- hexagonal MoTa2C3 (P63/mmc): r2SCAN meta-GGA V/N 10.8 Å³ per atom
- Sc6Hf2WC8 (Cm): r2SCAN meta-GGA V/N 13.3 Å³ per atom
- cubic BiBa4Se3 (Pm-3m): r2SCAN+rVV10 V/N 38.4 Å³ per atom
- orthorhombic NiCu8Ca7O16 (Fmm2): HSE06 hybrid DFT V/N 11.9 Å³ per atom